Computed values

| compound | symmetry | system | functional | remark | result |
|---|---|---|---|---|---|
| orthorhombic cesium aluminum hydride | - | hole-type charge carriers | HSE06 + SOC | The holes are so heavy that they may hop rather than move in bands, which the calculation assumes | absolute Seebeck coefficient S(T = 600 K) at doping level N = 1e+18 cm⁻³ 826 μV K⁻¹; absolute Seebeck coefficient S(T = 600 K) at doping level N = 1e+19 cm⁻³ 628 μV K⁻¹; absolute Seebeck coefficient S(T = 600 K) at doping level N = 1e+20 cm⁻³ 429 μV K⁻¹; absolute Seebeck coefficient S(T = 600 K) at doping level N = 1e+21 cm⁻³ 230 μV K⁻¹ |
| CaYCuSe2S | Cmcm | electrons | r²SCAN + SOC | - | absolute Seebeck coefficient S(T = 600 K) at doping level N = 1e+18 cm⁻³ -546 μV K⁻¹; absolute Seebeck coefficient S(T = 600 K) at doping level N = 1e+19 cm⁻³ -349 μV K⁻¹; absolute Seebeck coefficient S(T = 600 K) at doping level N = 1e+20 cm⁻³ -164 μV K⁻¹; absolute Seebeck coefficient S(T = 600 K) at doping level N = 1e+21 cm⁻³ -48 μV K⁻¹ |
| NaSr2IO6 | P2_1/c, No. 14 | electron transport | HSE06 + SOC | - | absolute Seebeck coefficient S(T = 600 K) at doping level N = 1e+18 cm⁻³ -515 μV K⁻¹; absolute Seebeck coefficient S(T = 600 K) at doping level N = 1e+19 cm⁻³ -319 μV K⁻¹; absolute Seebeck coefficient S(T = 600 K) at doping level N = 1e+20 cm⁻³ -141 μV K⁻¹; absolute Seebeck coefficient S(T = 600 K) at doping level N = 1e+21 cm⁻³ -37 μV K⁻¹ |
| KAuO2 | Pmmm | electrons | HSE06 + SOC | - | absolute Seebeck coefficient S(T = 600 K) at doping level N = 1e+18 cm⁻³ -651 μV K⁻¹; absolute Seebeck coefficient S(T = 600 K) at doping level N = 1e+19 cm⁻³ -454 μV K⁻¹; absolute Seebeck coefficient S(T = 600 K) at doping level N = 1e+20 cm⁻³ -261 μV K⁻¹; absolute Seebeck coefficient S(T = 600 K) at doping level N = 1e+21 cm⁻³ -110 μV K⁻¹ |
| ZnAl2GeN4 | I-42m, No. 121 | electron transport | HSE06 + SOC | - | absolute Seebeck coefficient S(T = 600 K) at doping level N = 1e+18 cm⁻³ -425 μV K⁻¹; absolute Seebeck coefficient S(T = 600 K) at doping level N = 1e+19 cm⁻³ -233 μV K⁻¹; absolute Seebeck coefficient S(T = 600 K) at doping level N = 1e+20 cm⁻³ -83 μV K⁻¹ |
| SnTa3S6 | P63/mcm | electrons | HSE06 + SOC | - | absolute Seebeck coefficient S(T = 600 K) at doping level N = 1e+18 cm⁻³ 19 μV K⁻¹; absolute Seebeck coefficient S(T = 600 K) at doping level N = 1e+19 cm⁻³ 19 μV K⁻¹; absolute Seebeck coefficient S(T = 600 K) at doping level N = 1e+20 cm⁻³ 20 μV K⁻¹; absolute Seebeck coefficient S(T = 600 K) at doping level N = 1e+21 cm⁻³ 25 μV K⁻¹ |
| Sr2P4O12·6H2O | P-1, No. 2 | hole-type charge carriers | r²SCAN + SOC | The holes are so heavy that they may hop rather than move in bands, which the calculation assumes | absolute Seebeck coefficient S(T = 600 K) at doping level N = 1e+18 cm⁻³ 780 μV K⁻¹; absolute Seebeck coefficient S(T = 600 K) at doping level N = 1e+19 cm⁻³ 582 μV K⁻¹; absolute Seebeck coefficient S(T = 600 K) at doping level N = 1e+20 cm⁻³ 384 μV K⁻¹; absolute Seebeck coefficient S(T = 600 K) at doping level N = 1e+21 cm⁻³ 188 μV K⁻¹ |
| BiSb3Te3S3 | Cm, No. 8 | hole-type charge carriers | HSE06 + SOC | - | absolute Seebeck coefficient S(T = 600 K) at doping level N = 1e+18 cm⁻³ 252 μV K⁻¹; absolute Seebeck coefficient S(T = 600 K) at doping level N = 1e+19 cm⁻³ 202 μV K⁻¹; absolute Seebeck coefficient S(T = 600 K) at doping level N = 1e+20 cm⁻³ 118 μV K⁻¹ |
| calcium hydroxide-II | - | hole-type charge carriers | r²SCAN + SOC | - | absolute Seebeck coefficient S(T = 600 K) at doping level N = 1e+18 cm⁻³ 803 μV K⁻¹; absolute Seebeck coefficient S(T = 600 K) at doping level N = 1e+19 cm⁻³ 605 μV K⁻¹; absolute Seebeck coefficient S(T = 600 K) at doping level N = 1e+20 cm⁻³ 407 μV K⁻¹; absolute Seebeck coefficient S(T = 600 K) at doping level N = 1e+21 cm⁻³ 211 μV K⁻¹ |
| BaSO4 (barium sulfate) | Pnma, No. 62 | hole-type charge carriers | r²SCAN + SOC | The holes are so heavy that they may hop rather than move in bands, which the calculation assumes | absolute Seebeck coefficient S(T = 600 K) at doping level N = 1e+18 cm⁻³ 866 μV K⁻¹; absolute Seebeck coefficient S(T = 600 K) at doping level N = 1e+19 cm⁻³ 667 μV K⁻¹; absolute Seebeck coefficient S(T = 600 K) at doping level N = 1e+20 cm⁻³ 469 μV K⁻¹; absolute Seebeck coefficient S(T = 600 K) at doping level N = 1e+21 cm⁻³ 274 μV K⁻¹ |
| KAl(CO3)(OH)2 | Cmcm | holes | r²SCAN + SOC | - | absolute Seebeck coefficient S(T = 600 K) at doping level N = 1e+18 cm⁻³ 769 μV K⁻¹; absolute Seebeck coefficient S(T = 600 K) at doping level N = 1e+19 cm⁻³ 571 μV K⁻¹; absolute Seebeck coefficient S(T = 600 K) at doping level N = 1e+20 cm⁻³ 373 μV K⁻¹; absolute Seebeck coefficient S(T = 600 K) at doping level N = 1e+21 cm⁻³ 181 μV K⁻¹ |
| Ag2W2O7 | P-1 | holes | HSE06 + SOC | - | absolute Seebeck coefficient S(T = 600 K) at doping level N = 1e+18 cm⁻³ 726 μV K⁻¹; absolute Seebeck coefficient S(T = 600 K) at doping level N = 1e+19 cm⁻³ 528 μV K⁻¹; absolute Seebeck coefficient S(T = 600 K) at doping level N = 1e+20 cm⁻³ 330 μV K⁻¹; absolute Seebeck coefficient S(T = 600 K) at doping level N = 1e+21 cm⁻³ 133 μV K⁻¹ |
| La2Ti3O9 | P-1, No. 2 | electron transport | r²SCAN + SOC | - | absolute Seebeck coefficient S(T = 600 K) at doping level N = 1e+18 cm⁻³ -714 μV K⁻¹; absolute Seebeck coefficient S(T = 600 K) at doping level N = 1e+19 cm⁻³ -516 μV K⁻¹; absolute Seebeck coefficient S(T = 600 K) at doping level N = 1e+20 cm⁻³ -316 μV K⁻¹; absolute Seebeck coefficient S(T = 600 K) at doping level N = 1e+21 cm⁻³ -108 μV K⁻¹ |
| SnWO4 | Pnna | holes | HSE06 + SOC | - | absolute Seebeck coefficient S(T = 600 K) at doping level N = 1e+18 cm⁻³ 771 μV K⁻¹; absolute Seebeck coefficient S(T = 600 K) at doping level N = 1e+19 cm⁻³ 572 μV K⁻¹; absolute Seebeck coefficient S(T = 600 K) at doping level N = 1e+20 cm⁻³ 374 μV K⁻¹; absolute Seebeck coefficient S(T = 600 K) at doping level N = 1e+21 cm⁻³ 177 μV K⁻¹ |
| BaNbO2N | P4mm, No. 99 | electron transport | HSE06 + SOC | - | absolute Seebeck coefficient S(T = 600 K) at doping level N = 1e+18 cm⁻³ -591 μV K⁻¹; absolute Seebeck coefficient S(T = 600 K) at doping level N = 1e+19 cm⁻³ -394 μV K⁻¹; absolute Seebeck coefficient S(T = 600 K) at doping level N = 1e+20 cm⁻³ -205 μV K⁻¹; absolute Seebeck coefficient S(T = 600 K) at doping level N = 1e+21 cm⁻³ -51 μV K⁻¹ |
| BiInSe3 | R3m | holes | HSE06 + SOC | - | absolute Seebeck coefficient S(T = 600 K) at doping level N = 1e+18 cm⁻³ 490 μV K⁻¹; absolute Seebeck coefficient S(T = 600 K) at doping level N = 1e+19 cm⁻³ 299 μV K⁻¹; absolute Seebeck coefficient S(T = 600 K) at doping level N = 1e+20 cm⁻³ 145 μV K⁻¹; absolute Seebeck coefficient S(T = 600 K) at doping level N = 1e+21 cm⁻³ 81 μV K⁻¹ |
| Rb2SiAs2 | Ibam | electrons | r²SCAN + SOC | - | absolute Seebeck coefficient S(T = 600 K) at doping level N = 1e+18 cm⁻³ -668 μV K⁻¹; absolute Seebeck coefficient S(T = 600 K) at doping level N = 1e+19 cm⁻³ -470 μV K⁻¹; absolute Seebeck coefficient S(T = 600 K) at doping level N = 1e+20 cm⁻³ -280 μV K⁻¹; absolute Seebeck coefficient S(T = 600 K) at doping level N = 1e+21 cm⁻³ -122 μV K⁻¹ |
| K2MoO4 (potassium molybdate) | C2/m, No. 12 | electron transport | r²SCAN + SOC | - | absolute Seebeck coefficient S(T = 600 K) at doping level N = 1e+18 cm⁻³ -743 μV K⁻¹; absolute Seebeck coefficient S(T = 600 K) at doping level N = 1e+19 cm⁻³ -545 μV K⁻¹; absolute Seebeck coefficient S(T = 600 K) at doping level N = 1e+20 cm⁻³ -347 μV K⁻¹; absolute Seebeck coefficient S(T = 600 K) at doping level N = 1e+21 cm⁻³ -158 μV K⁻¹ |
| CaPdF6 | R-3, No. 148 | electron transport | HSE06 + SOC | The electrons are so heavy that they may hop rather than move in bands, which the calculation assumes | absolute Seebeck coefficient S(T = 600 K) at doping level N = 1e+18 cm⁻³ -868 μV K⁻¹; absolute Seebeck coefficient S(T = 600 K) at doping level N = 1e+19 cm⁻³ -670 μV K⁻¹; absolute Seebeck coefficient S(T = 600 K) at doping level N = 1e+20 cm⁻³ -472 μV K⁻¹; absolute Seebeck coefficient S(T = 600 K) at doping level N = 1e+21 cm⁻³ -273 μV K⁻¹ |
| beta-mercury sulfide | - | electron transport | r²SCAN + SOC | The undoped crystal's own electrons and holes change the coefficient by 10 μV/K or more up to 10¹⁸ per cm³ at 300 K, up to 10¹⁹ at 600 K and up to 10¹⁹ at 900 K, and the second set's often at heavier doping and lower temperature too. Those values hang on the gap, and on giving electrons and holes the same relaxation time. r2SCAN usually makes a gap too narrow. HSE06 gives these bands a gap of 0.37 eV | absolute Seebeck coefficient S(T = 600 K) at doping level N = 1e+18 cm⁻³ -55 μV K⁻¹; absolute Seebeck coefficient S(T = 600 K) at doping level N = 1e+19 cm⁻³ -78 μV K⁻¹ |
| famatinite Cu3SbS4 | I-42m, No. 121 | hole-type charge carriers | r²SCAN + SOC | The undoped crystal's own electrons and holes change the coefficient by 10 μV/K or more up to 10²¹ per cm³ at 300 K, up to 10²¹ at 600 K and up to 10²¹ at 900 K, and the second set's often at heavier doping and lower temperature too. Those values hang on the overlap, and on giving electrons and holes the same relaxation time. r2SCAN can close a real gap. HSE06 gives these bands a gap of 0.43 eV | absolute Seebeck coefficient S(T = 600 K) at doping level N = 1e+18 cm⁻³ 41 μV K⁻¹; absolute Seebeck coefficient S(T = 600 K) at doping level N = 1e+19 cm⁻³ 42 μV K⁻¹; absolute Seebeck coefficient S(T = 600 K) at doping level N = 1e+20 cm⁻³ 52 μV K⁻¹; absolute Seebeck coefficient S(T = 600 K) at doping level N = 1e+21 cm⁻³ 82 μV K⁻¹ |
| Ca2Bi2Se5 | P-3m1, No. 164 | hole-type charge carriers | r²SCAN + SOC | The undoped crystal's own electrons and holes change the coefficient by 10 μV/K or more up to 10¹⁸ per cm³ at 600 K and up to 10¹⁹ at 900 K, and the second set's often at heavier doping and lower temperature too. Those values, of which some even have their sign reversed, hang on the gap, and on giving electrons and holes the same relaxation time. r2SCAN usually makes a gap too narrow. HSE06 gives these bands a gap of 0.72 eV | absolute Seebeck coefficient S(T = 600 K) at doping level N = 1e+18 cm⁻³ 457 μV K⁻¹; absolute Seebeck coefficient S(T = 600 K) at doping level N = 1e+19 cm⁻³ 310 μV K⁻¹; absolute Seebeck coefficient S(T = 600 K) at doping level N = 1e+20 cm⁻³ 130 μV K⁻¹; absolute Seebeck coefficient S(T = 600 K) at doping level N = 1e+21 cm⁻³ 51 μV K⁻¹ |
| Janus SnSeS | - | electron transport | r²SCAN + SOC | The undoped crystal's own electrons and holes change the coefficient by 10 μV/K or more up to 10¹⁸ per cm³ at 900 K, and the second set's often at heavier doping and lower temperature too. Those values hang on the gap, and on giving electrons and holes the same relaxation time. r2SCAN usually makes a gap too narrow. HSE06 gives these bands a gap of 1.48 eV | absolute Seebeck coefficient S(T = 600 K) at doping level N = 1e+18 cm⁻³ -636 μV K⁻¹; absolute Seebeck coefficient S(T = 600 K) at doping level N = 1e+19 cm⁻³ -438 μV K⁻¹; absolute Seebeck coefficient S(T = 600 K) at doping level N = 1e+20 cm⁻³ -244 μV K⁻¹; absolute Seebeck coefficient S(T = 600 K) at doping level N = 1e+21 cm⁻³ -81 μV K⁻¹ |
| AuGe2S2 | C2/m, No. 12 | hole-type charge carriers | r²SCAN + SOC | The undoped crystal's own electrons and holes change the coefficient by 10 μV/K or more up to 10²¹ per cm³ at 300 K, up to 10²¹ at 600 K and up to 10²¹ at 900 K, and the second set's often at heavier doping and lower temperature too. Those values hang on the overlap, and on giving electrons and holes the same relaxation time. r2SCAN can close a real gap. HSE06 gives these bands no gap | absolute Seebeck coefficient S(T = 600 K) at doping level N = 1e+18 cm⁻³ 26 μV K⁻¹; absolute Seebeck coefficient S(T = 600 K) at doping level N = 1e+19 cm⁻³ 26 μV K⁻¹; absolute Seebeck coefficient S(T = 600 K) at doping level N = 1e+20 cm⁻³ 26 μV K⁻¹; absolute Seebeck coefficient S(T = 600 K) at doping level N = 1e+21 cm⁻³ 20 μV K⁻¹ |
| Ca(PF6)F | P-1, No. 2 | electron transport | r²SCAN + SOC | - | absolute Seebeck coefficient S(T = 600 K) at doping level N = 1e+18 cm⁻³ -531 μV K⁻¹; absolute Seebeck coefficient S(T = 600 K) at doping level N = 1e+19 cm⁻³ -334 μV K⁻¹; absolute Seebeck coefficient S(T = 600 K) at doping level N = 1e+20 cm⁻³ -152 μV K⁻¹; absolute Seebeck coefficient S(T = 600 K) at doping level N = 1e+21 cm⁻³ -42 μV K⁻¹ |
| ZnAlON | Pca21 | electrons | HSE06 + SOC | - | absolute Seebeck coefficient S(T = 600 K) at doping level N = 1e+18 cm⁻³ -435 μV K⁻¹; absolute Seebeck coefficient S(T = 600 K) at doping level N = 1e+19 cm⁻³ -242 μV K⁻¹; absolute Seebeck coefficient S(T = 600 K) at doping level N = 1e+20 cm⁻³ -87 μV K⁻¹ |
| CuZn2GaS4 | I-42m, No. 121 | hole-type charge carriers | r²SCAN + SOC | - | absolute Seebeck coefficient S(T = 600 K) at doping level N = 1e+18 cm⁻³ 728 μV K⁻¹; absolute Seebeck coefficient S(T = 600 K) at doping level N = 1e+19 cm⁻³ 530 μV K⁻¹; absolute Seebeck coefficient S(T = 600 K) at doping level N = 1e+20 cm⁻³ 336 μV K⁻¹; absolute Seebeck coefficient S(T = 600 K) at doping level N = 1e+21 cm⁻³ 163 μV K⁻¹ |
| K2PdS2 | Immm | holes | r²SCAN + SOC | The undoped crystal's own electrons and holes change the coefficient by 10 μV/K or more up to 10¹⁸ per cm³ at 900 K, and the second set's often at heavier doping and lower temperature too. Those values hang on the gap, and on giving electrons and holes the same relaxation time. r2SCAN usually makes a gap too narrow. HSE06 gives these bands a gap of 2.24 eV | absolute Seebeck coefficient S(T = 600 K) at doping level N = 1e+18 cm⁻³ 794 μV K⁻¹; absolute Seebeck coefficient S(T = 600 K) at doping level N = 1e+19 cm⁻³ 596 μV K⁻¹; absolute Seebeck coefficient S(T = 600 K) at doping level N = 1e+20 cm⁻³ 397 μV K⁻¹; absolute Seebeck coefficient S(T = 600 K) at doping level N = 1e+21 cm⁻³ 199 μV K⁻¹ |
| pyrite-type magnesium peroxide | - | electron transport | r²SCAN + SOC | - | absolute Seebeck coefficient S(T = 600 K) at doping level N = 1e+18 cm⁻³ -876 μV K⁻¹; absolute Seebeck coefficient S(T = 600 K) at doping level N = 1e+19 cm⁻³ -677 μV K⁻¹; absolute Seebeck coefficient S(T = 600 K) at doping level N = 1e+20 cm⁻³ -479 μV K⁻¹; absolute Seebeck coefficient S(T = 600 K) at doping level N = 1e+21 cm⁻³ -280 μV K⁻¹ |
| Ag2CdO4 | I41/a | electrons | HSE06 + SOC | - | absolute Seebeck coefficient S(T = 600 K) at doping level N = 1e+18 cm⁻³ -657 μV K⁻¹; absolute Seebeck coefficient S(T = 600 K) at doping level N = 1e+19 cm⁻³ -459 μV K⁻¹; absolute Seebeck coefficient S(T = 600 K) at doping level N = 1e+20 cm⁻³ -264 μV K⁻¹; absolute Seebeck coefficient S(T = 600 K) at doping level N = 1e+21 cm⁻³ -100 μV K⁻¹ |
| Cu4SiP8 | I4_1/a, No. 88 | electron transport | r²SCAN + SOC | - | absolute Seebeck coefficient S(T = 600 K) at doping level N = 1e+18 cm⁻³ -671 μV K⁻¹; absolute Seebeck coefficient S(T = 600 K) at doping level N = 1e+19 cm⁻³ -474 μV K⁻¹; absolute Seebeck coefficient S(T = 600 K) at doping level N = 1e+20 cm⁻³ -284 μV K⁻¹; absolute Seebeck coefficient S(T = 600 K) at doping level N = 1e+21 cm⁻³ -116 μV K⁻¹ |
| Sr2Bi2O2Te3 | C2/m, No. 12 | hole-type charge carriers | r²SCAN + SOC | The undoped crystal's own electrons and holes change the coefficient by 10 μV/K or more up to 10¹⁹ per cm³ at 900 K, and the second set's often at heavier doping and lower temperature too. Those values hang on the gap, and on giving electrons and holes the same relaxation time. r2SCAN usually makes a gap too narrow. HSE06 gives these bands a gap of 0.84 eV | absolute Seebeck coefficient S(T = 600 K) at doping level N = 1e+18 cm⁻³ 547 μV K⁻¹; absolute Seebeck coefficient S(T = 600 K) at doping level N = 1e+19 cm⁻³ 359 μV K⁻¹; absolute Seebeck coefficient S(T = 600 K) at doping level N = 1e+20 cm⁻³ 184 μV K⁻¹; absolute Seebeck coefficient S(T = 600 K) at doping level N = 1e+21 cm⁻³ 62 μV K⁻¹ |